interstitial H near the Si(001)/HfSiO4 interface, 0.2 Å into the amorphous HfSiO4 from interface 2, the lower (001) face of Si against HfSiO4, bonded to 2 Si at charge +1, bonded to 1 Si at charge -1 by HISS (remark: one site in one model; the same calculation in HSE06 missed its lab check) => effective correlation energy U_eff at charge state 0 0.46 eV
Mo3Al (space group Pm-3n), Ge on Mo's site by optB86b-vdW on r2SCAN geometries (remark: not checked against measurements) => Ge impurity formation energy, referenced to bulk Ge and bulk Mo 1.57 eV
the aqueous cleavage of the Si-Si bond of SiH2(SiH3)-SiH3 (a cluster model of silicon) by water, 4 further explicit waters, in pure water, direct path with no adduct by B3LYP-D4/C-PCM (remark: this method missed its lab check) => ΔG at 25 °C from the lower to the upper of the two points defining the ωB97M-V barrier 148.4 kJ/mol
nickel disilicide (space group Fm-3m, cubic), tantalum at the nickel position, rich limits from the elemental reference phases or the onset of spontaneous vacancy formation, neglecting secondary compound phases by optB86b-vdW on r2SCAN geometries (remark: not checked against measurements) => solution energy of Ta under Ni-rich conditions, relative to bulk Ta 2.73 eV, solution energy of Ta under Si-rich conditions, relative to bulk Ta 1.75 eV
hydroxylated hexagonal La2O3(0001) surface at a coverage of 10.0 OH nm⁻², surface O atom (bonded to H and 2 La; accepting an H bond from O, donating an H bond to O; 0.4 Å below the adsorbate-free surface's top heavy atom) beside the adsorbed product of the step OH* + H2O2 → OOH* + H2O, θ = 0.83 nm⁻² by r2SCAN on r2SCAN+rVV10 geometries (remark: one of several forms of this termination; the surface is metastable, as it has a lower form; the product may have lower forms) => net Bader charge of the oxygen atom in the ground state -1.36 e
bare m-HfO2(-111) surface, F atom (in F4Ta; bonded to Ta, and to Hf of the surface; F-Ta 2.00 Å, F-surface Hf 2.20 Å) of reacted TaF5 (split into F4Ta (on Hf and O) and F (on Hf)), θ = 0.76 nm⁻² by r2SCAN ΔSCF on r2SCAN+rVV10 geometries (remark: its lab check passed, but had no case like this; other products may be lower) => binding energy Eb of the fluorine 1s level with respect to the vacuum level of the surface without adsorbates (calibrated to one measured line) 690.73 eV
a-In–Ga–Zn–O with cation ratio In:Ga:Zn = 2:3:1, Ga atom (bonded to 4 O; 3.89 Å from the defect) at an O vacancy with one H 2.6 Å away (charge -1; as H on metal; the missing O was bonded to 3 In; the metals nearest to the vacant site are In at 1.5 Å, In at 2.0 Å, In at 2.3 Å, Ga at 3.1 Å and Zn at 3.2 Å) by HSE06 on r2SCAN geometries (remark: such values missed their lab check; a learned potential made the glass; metals trap two of the electrons, and in HSE06 such forms are almost never as stable as charge +1) => ⁷¹Ga QCC (C_Q) 8.3 MHz
α-Al2O3 (space group R-3c), Pt on Al's site, net spin 1 μB at charge -2 and 0 μB at charge -3 by DD-r2SCAN (remark: one charge is never the lowest (negative U); such values missed their lab check) => structural relaxation energy of the q = -2 state from the atomic positions of the q = -3 state 1.69 eV, Huang–Rhys factor in charge state -2, starting from the geometry of charge state -3 69, energy of the effective phonon mode at charge -2, 1D configuration coordinate for the -2/-3 transition 20 meV, structural relaxation energy of the q = -3 state from the atomic positions of the q = -2 state 1.75 eV, Huang–Rhys factor in charge state -3, starting from the geometry of charge state -2 59, energy of the effective phonon mode at charge -3, 1D configuration coordinate for the -2/-3 transition 24 meV
3-atom Pd nanocluster on the (0001) face of 4H-SiC, with one hydrogen atom bound to each outermost silicon atom, lowest-energy structure found, surface reactions included by r2SCAN+rVV10 (remark: it reacts with the surface, and a lower structure may well be missing) => smallest Pd-Pd separation within the cluster 2.70 angstrom, distance to the nearest surface H atom 1.76 angstrom, Σq_Bader over the cluster atoms -0.27 e, Hirshfeld-partitioned net spin moment on the supported cluster 0.0 μ_B, adhesion energy of the cluster to the support, without cluster relaxation energy (positive = attractive) 6.29 eV
tantalum nitride (space group P-6m2, hexagonal), antimony diffusing by the vacancy mechanism, substitutional on the N site, paired with a N vacancy, chemical potentials limited by the elemental phases or spontaneous vacancy formation, competing compounds neglected by RPBE on r2SCAN geometries (remark: the same calculation in r2SCAN missed its lab check; a structure wasn't relaxed in its final electronic state; diffusion in real samples may be far faster) => activation energy for diffusion including vacancy formation in the tantalum-rich limit 6.08 eV, activation energy for diffusion including vacancy formation in the nitrogen-rich limit 7.97 eV
gas-phase Ta(CH3O)5 + NH2 abstraction product complex before separation into Ta(CH3O)4(HCHO) and NH3, calculated as a doublet by ωB97X-D3(BJ) => C–H distance (bond broken in the reaction) 2.36 angstrom, MBO of the C–H bond that breaks in the reaction 0.10, N–H distance (bond formed in the reaction) 1.02 angstrom, Mayer bond index of the N-H bond that the reaction creates 0.93
silylated SiO2 (α-cristobalite, (101) face) with 2.4 –OSi(CH₃)₃ and 2.4 residual OH per nm², O atom (in O2S; bonded to S) of reacted SO2 (turned into CH3O2S (with CH3 from the slab, on Si)), θ = 0.61 nm⁻² by PBEsol ΔSCF on r2SCAN+rVV10 geometries (remark: not checked against measurements; one of several forms of this termination; other products may be lower) => O 1s BE shift (reference: O attached to S in SO2 vapor) -3.83 eV
reaction Ti(CH3)2Cp2* → Ti(cyclo[CCHCHCHCH])(CH3)2(Cp)* + H* on N/Ti-terminated TiN(100) by RPBE//rev-vdW-DF2 (remark: the top lies below the separated reactants or products) => transition-state energy referenced to the vapor-phase reactant 1.86 eV
wurtzite aluminum nitride, silicon–titanium complex (Si_{Al}–Ti_{Al}), charge -1, spin 3/2, about C1 symmetry, nucleus: Al with 4 N at 1.84 to 1.95 Å, 2.9 Å from the atom with the most spin by r2SCAN on HSE06 geometries (remark: the isotropic part lacks core polarization) => isotropic hyperfine parameter a for ²⁷Al 1.19 MHz, b(²⁷Al) = (A∥ − A_iso)/2 2.39 MHz
single Cl atom adsorbed on clean GaAs(110) by transition-state theory on PBEsol with r2SCAN+rVV10's prefactor (remark: the same calculation in r2SCAN+rVV10 missed its lab check on barriers) => k_hop per path along the easiest direction (T = 25 °C) 720 s⁻¹, k_hop per path along the easiest direction (T = 100 °C) 61000 s⁻¹, k_hop per path along the easiest direction (T = 250 °C) 9.8e+06 s⁻¹, k_hop per path along the easiest direction (T = 400 °C) 1.6e+08 s⁻¹
rutile germanium dioxide, tantalum–vacancy complex (Ta_{Ge}–V_{Ge}), most stable configuration on the diffusion path by DFT-r2SCAN (remark: not checked against measurements) => lowest eigenvalue of the elastic dipole tensor in charge state -3, with the Fermi level at the VBM (positive for lattice expansion) 12.2 eV, median eigenvalue of Pij for q = -3 and EF = Ev (positive = lattice expansion) 23.0 eV, largest principal value of the elastic dipole tensor in charge state -3 with the Fermi level at the VBM (positive for lattice expansion) 25.6 eV
F⁻-induced scission of the Y–O bond of Y(OH)2(H2O)-OSi(OH)3 (a model cluster for Y silicate) in water, 3 extra explicit H2O, [etchant] = 1 M, incoming ligand coordinates to the metal first by ωB97M-V/C-PCM//B3LYP-D4 (remark: this method missed its lab check; the change with temperature is unreliable; the metal has fewer neighbors than in many solids, so may react far more easily than its film; the metal may hold too few waters; ωB97M-V's barriers on metals are below measured ones; forms with a further bridge, which can be much lower, were left out) => log₁₀(k_TST/s⁻¹) per bond (80 °C, [etchant] = 1 M) 7.1
single interstitial Mn atom in a-HfSiO4, energetically preferred site of each cell, arithmetic mean over cells by DD-PBE0 on r2SCAN geometries (remark: not checked against measurements; a learned potential made the glass; charge or spin leaves the guest in some cells; this method may prefer other sites) => ε(4+/3+) − Ev 0.59 eV
a-In–Ga–Zn–O with cation ratio In:Ga:Zn = 2:1:3, Zn atom (bonded to 5 O; 2.74 Å from the defect) at interstitial H (charge -1; as a hydroxyl; nearest metals Zn at 2.2 Å, In at 2.4 Å, In at 2.6 Å, Zn at 2.7 Å and Zn at 2.8 Å) by LAK on r2SCAN geometries (remark: such values missed their lab check; a learned potential made the glass; it may ionize in a larger cell; metals trap two of the electrons, and in HSE06 such forms are almost never as stable as charge +1) => zinc-67 quadrupolar coupling C_Q 13.0 MHz
transition state for conversion of RhCl3 and HBr into RhBrCl2 and HCl by homogeneous vapor-phase protonolysis, on the singlet potential energy surface by ωB97X-D3(BJ) => abs(ν_imag) 140 cm⁻¹, sum of Hirshfeld charges on the atoms of the first reactant 0.09 e
atomic I on PF3-precovered Ir(111) (2.9 PF3/nm²), surface cell area 1.03 nm² by rev-vdW-DF2 => net Bader charge of the adsorbate 0.08 e, adsorption-induced work function change -0.34 eV, highest harmonic wavenumber of the adsorbate 126 cm⁻¹
S adatom on single-layer 1T-PtS2 by rev-vdW-DF2 (remark: not checked against measurements) => Ead, free-atom reference (negative for exothermic adsorption) -2.457 eV
elementary step SiH3CH3* → SiH2CH3* + H* on RuSi(110) (CsCl structure, Ru/Si termination) precovered with 13.4 O nm⁻², surface cell area 0.97 nm² by r2SCAN+rVV10//rev-vdW-DF2 (remark: the same calculation in rev-vdW-DF2 missed its lab check on clean surfaces' barriers; the layer has a lower arrangement that the search missed; the surface itself rearranges; counts from the reactant's rearranged layer; the top may be too high, as its layer is in a higher form than the reactant's; may include a further rebuilding of the surface; the barrier may be too low, as DFT didn't follow the whole path; it binds differently on the clean surface) => ΔEa,app (covered − clean), with gas-phase reference states 2.43 eV
ordered Hf0.5Zr0.5O2 (space group P-1, triclinic), indium at the zirconium position, ordered phase of the alloy by DFT-HSE06 (remark: this charge state isn't settled) => minimum In–O interatomic distance in charge state +3 2.07 angstrom, indium displacement from the lattice site in the +3 charge state 0.26 angstrom